{"compound": "amorphous InGaZnO4 of low density (4.75 g/cm³)", "system": "O atom (bonded to 2 In and 1 Ga; 3.62 Å from the defect) at interstitial H (charge +1; as a hydroxyl; nearest metals Zn at 2.6 Å, In at 2.6 Å, In at 2.7 Å, Ga at 3.3 Å and Ga at 3.6 Å)", "method": "DFT-r2SCAN", "remark": "not checked against measurements; a learned potential made the glass; includes a lasting rearrangement of the glass; without the cell's charged background, about 0.2 eV higher per unit of positive charge; with the core hole its sign may differ", "O 1s binding energy shift in the initial-state approximation, relative to the O mean in the pristine film [eV]": -0.04, "O 1s binding energy shift without final-state effects, relative to the same atom in the absence of the defect [eV]": 0.10}